VNi2Al5 [I4/mmm] | DFT (r2SCAN) | bare conduction-electron plasma energy E_p 3.88 eV | lowest of the three principal unscreened plasma energies 2.90 eV | lowest plasmon energy 17.83 eV | total solar absorptance of an opaque surface 46 % | visible light transmittance of a 10 nm film 19 % | width of the hyperbolic region 0.00 eV
Pt3AlO8 [R-3m] | r²SCAN+rVV10 | R(450 nm) 23 % | R(550 nm) 19 % | R(633 nm) 16 % | R(650 nm) 16 %
Mn4As3 [C2/m] | DFT (r2SCAN) | elastic stiffness constant C46 -0.5 GPa
C8H24Cl4N2Pd [P42/mnm] | r²SCAN+SOC | SOC-induced valence-band spin splitting 0.00 meV | valence-band spin-splitting coefficient α 0.00 eV Å | spin-splitting energy ΔE (CB) 0.00 meV | conduction-band spin-splitting coefficient α 0.00 eV Å
Cu2CoF6 [Cc] | hybrid DFT (HSE06) | theoretical band-gap energy 3.18 eV
CeCrPO [P4/nmm] | DFT (r2SCAN) | plasma frequency 1.72 eV | √⟨v_F²⟩ 1.58 ×10⁵ m/s | ρ_0λ product 30.2 ×10⁻¹⁶ Ω m² | lowest plasma frequency ω_p 0.18 eV | maximum Drude plasma frequency 2.10 eV | ρλ product along the best axis 20.2 ×10⁻¹⁶ Ω m²
Sc2InC [P63/mmc] | DFT (r2SCAN) | NN Sc–C separation 2.29 angstrom | NN Sc–In separation 3.24 angstrom
HoD3-type yttrium trihydride | DFT (r2SCAN) | average QTAIM charge of Y 1.97 e | average QTAIM charge of H -0.66 e